DFT results

HSE06 on r2SCAN geometries predicts that an In atom (neighbours O at 2.05, 2.05, 2.09, 2.13 and 2.46 Å; nearest metal In at 3.28 Å; 4.41 Å from the defect) at interstitial H (charge 0; as H on metal; nearest metals Zn at 1.8 Å, In at 2.2 Å, In at 3.0 Å, Zn at 3.1 Å and Zn at 3.3 Å) in InGaZnO$_4$ (amorphous, low density, 5.53 g/cm³) (remark: a learned potential made the glass; the structure isn't a minimum in HSE06; this form is never the stable one in HSE06) has a net s spin on the atom (in its PAW sphere) of -0.003 electrons, a net p spin on the atom (in its PAW sphere) of -0.001 electrons and a net d spin on the atom (in its PAW sphere) of 0.003 electrons.